First-principles data

optB88-vdW//rev-vdW-DF2 run on CH3NC adsorbed on Ru(0001) (remark: the same calculation in rev-vdW-DF2 missed its lab check) finished: formation energy (against CH4(g), NH3(g) and H2(g)) = 1.92 eV
rev-vdW-DF2 run on Rh(C2H4)(CO)2/Rh(111) (remark: this method missed its lab check) finished: formation energy (against Rh(s), CH4(g), H2O(g) and H2(g)) = 3.44 eV
rev-vdW-DF2 run on Mo(cyclo[C(CHCH3)CHCHCHCHCH])(PhEt) adsorbed on Mo(111), PhEt: ethylbenzene (remark: this method missed its lab check) finished: formation energy (against Mo(s), CH4(g) and H2(g)) = 10.95 eV
DD-PBE0 run on oxygen interstitial (O_i) in amorphous InGaZnO4, at a site where it rests at charge 0 as a peroxide ion, with O bonded to Ga at 1.84 Å, In at 2.18 Å, and O bonded to Zn at 1.98 Å, Zn at 2.02 Å, Fermi level at the conduction band minimum, against ½O2 (remark: a learned potential made the glass; not checked against measurements, and a related check on crystals missed; a single hole may be bound too weakly; one site in one model) finished: formation energy (charge -1) = -0.02 eV